Simulation summary

Task: estimate the r²SCAN+rVV10 result for Ba₂CuO₂Cl₂ (I4/mmm).
Answer: elongation of the Wulff polyhedron 1, flatness of the Wulff polyhedron 2.61, fractional area of the dominant set of symmetry-equivalent faces on the Wulff polyhedron 53 %, mean surface energy of the equilibrium morphology 0.48 J m-2, ΔEf (5 nm particle) -2.335 eV per atom and Wulff crystal sphericity 0.80

Task: estimate the r²SCAN+rVV10 result for La₂NiP (Cmcm).
Answer: elongation of the Wulff polyhedron 1.02, flatness of the Wulff polyhedron 1.162, fractional area of the dominant set of symmetry-equivalent faces on the Wulff polyhedron 59 %, mean surface energy of the equilibrium morphology 0.89 J m-2 and ΔEf (5 nm particle) -0.788 eV per atom

Q: What does DFT (r2SCAN) give for SrCa₂Cu₂ (Cmc2₁)?
A: The elongation of the Wulff polyhedron is 1.29, the flatness of the Wulff polyhedron is 1.21, the fractional area of the dominant set of symmetry-equivalent faces on the Wulff polyhedron is 35 %, the mean surface energy of the equilibrium morphology is 0.54 J m-2, the ΔEf (5 nm particle) is 0.066 eV per atom and the Wulff crystal sphericity is 0.91.

Q: What does DFT (r2SCAN) give for 4H-barium ruthenate (P6₃/mmc)?
A: The elongation of the Wulff polyhedron is 1.23, the flatness of the Wulff polyhedron is 1, the fractional area of the dominant set of symmetry-equivalent faces on the Wulff polyhedron is 38 %, the mean surface energy of the equilibrium morphology is 1.07 J m-2, the ΔEf (5 nm particle) is -1.933 eV per atom and the Wulff crystal sphericity is 0.96.

Task: estimate the DFT (r2SCAN) result for Zr₃GeC (Cmcm).
Answer: elongation of the Wulff polyhedron 1.06, flatness of the Wulff polyhedron 1.17, fractional area of the dominant set of symmetry-equivalent faces on the Wulff polyhedron 39 %, mean surface energy of the equilibrium morphology 1.921 J m-2, ΔEf (5 nm particle) -0.635 eV per atom and Wulff crystal sphericity 0.93

Q: What does r²SCAN+rVV10 give for CsHf2(AsO4)3 (R-3c)?
A: The elongation of the Wulff polyhedron is 1.14, the flatness of the Wulff polyhedron is 1, the fractional area of the dominant set of symmetry-equivalent faces on the Wulff polyhedron is 85 %, the mean surface energy of the equilibrium morphology is 0.86 J m-2, the ΔEf (5 nm particle) is -2.227 eV per atom and the Wulff crystal sphericity is 0.85.

Q: What does r²SCAN+rVV10 give for Hf₅Te₄ (I4/m)?
A: The elongation of the Wulff polyhedron is 1.63, the flatness of the Wulff polyhedron is 1, the fractional area of the dominant set of symmetry-equivalent faces on the Wulff polyhedron is 63 %, the mean surface energy of the equilibrium morphology is 0.919 J m-2, the ΔEf (5 nm particle) is -0.557 eV per atom and the Wulff crystal sphericity is 0.87.

Q: What does DFT (r2SCAN) give for kusachiite (copper bismuth oxide)?
A: The elongation of the Wulff polyhedron is 1, the flatness of the Wulff polyhedron is 1.374, the mean surface energy of the equilibrium morphology is 0.60 J m-2 and the ΔEf (5 nm particle) is -1.087 eV per atom.